Simulation summary

excess fluorine atom in a-WSi2, mean over cells / r2SCAN on a learned potential's geometries (remark: a learned potential made the glass; too high, as those sites weren't relaxed in DFT) / median energy of its other sites above the most stable: 2.18 eV
excess hydrogen atom in a-TiN, mean over cells / r2SCAN on a learned potential's geometries (remark: a learned potential made the glass; too high, as those sites weren't relaxed in DFT) / median energy of its other sites above the most stable: 1.85 eV
excess carbon atom in a-Ti42Si8N50, mean over cells / r2SCAN on a learned potential's geometries (remark: a learned potential made the glass; too high, as those sites weren't relaxed in DFT) / median energy of its other sites above the most stable: 3.25 eV
excess oxygen atom in a-TaC, mean over cells / r2SCAN on a learned potential's geometries (remark: a learned potential made the glass; too high, as those sites weren't relaxed in DFT) / median energy of its other sites above the most stable: 4.35 eV
excess chlorine atom in a-Ta4N5, mean over cells / r2SCAN on a learned potential's geometries (remark: a learned potential made the glass; too high, as those sites weren't relaxed in DFT) / median energy of its other sites above the most stable: 3.64 eV
an extra H atom in amorphous Cu50Zr50, mean over cells / r2SCAN on a learned potential's geometries (remark: a learned potential made the glass; too high, as those sites weren't relaxed in DFT) / median energy of its other sites above the most stable: 0.64 eV
excess fluorine atom in a-WN, mean over cells / r2SCAN on a learned potential's geometries (remark: a learned potential made the glass; too high, as those sites weren't relaxed in DFT) / median energy of its other sites above the most stable: 2.33 eV
excess oxygen atom in a-WSi2, mean over cells / r2SCAN on a learned potential's geometries (remark: a learned potential made the glass; too high, as those sites weren't relaxed in DFT) / median energy of its other sites above the most stable: 2.34 eV